Computed values

[r2SCAN] Y2Ni4Ga3Ge (yttrium nickel gallium germanide) in No. 115: N(EF) = 0.51 per eV per atom
[r2SCAN] Fe2PtCu in I4/mmm: N(EF) = 0.57 per eV per atom
[r2SCAN] intermetallic BaSrAuZn in No. 38: N(EF) = 0.71 per eV per atom
[r2SCAN] YRhP (yttrium rhodium phosphide) in No. 109: N(EF) = 0.44 per eV per atom
[r2SCAN] intermetallic FeCu2Al7 in No. 128: N(EF) = 0.24 per eV per atom
[r2SCAN] AgAu9Sn2 in P-1: N(EF) = 0.31 per eV per atom
[r2SCAN] intermetallic Sr2PdPt in No. 11: N(EF) = 0.18 per eV per atom
[r2SCAN] Fe14ZnAl in P4/mmm: N(EF) = 0.59 per eV per atom